First-principles data

According to LAK + Boltzmann transport with a constant mean free path, CaHg$_2$ (P6/mmm) (cell and coordinates from the r²SCAN meta-GGA) (remark: not checked against measurements) has a transverse orbital magnetoresistance Δρ/ρ (averaged over three axes, with field times mean free path at 100 T nm) of 1.7 %, a transverse orbital magnetoresistance Δρ/ρ (averaged over three axes, with field times mean free path at 1000 T nm) of 33 %, a longitudinal orbital magnetoresistance Δρ/ρ (averaged over three axes, with field times mean free path at 100 T nm) of 0.65 % and a longitudinal orbital magnetoresistance Δρ/ρ (averaged over three axes, with field times mean free path at 1000 T nm) of 12 %.
According to r2SCAN with spin–orbit coupling + Boltzmann transport with a constant mean free path, 1T-TiTe2 (P-3m1) (r2SCAN structure) (remark: not checked against measurements; without dispersion, so weakly bound layers or chains may lie too far apart; the lattice has imaginary phonons at 295 K in one or more functionals) has a transverse orbital magnetoresistance Δρ/ρ (averaged over three axes, with field times mean free path at 100 T nm) of 1.6 %, a transverse orbital magnetoresistance Δρ/ρ (averaged over three axes, with field times mean free path at 1000 T nm) of 57 %, a longitudinal orbital magnetoresistance Δρ/ρ (averaged over three axes, with field times mean free path at 100 T nm) of 0.40 % and a longitudinal orbital magnetoresistance Δρ/ρ (averaged over three axes, with field times mean free path at 1000 T nm) of 10 %.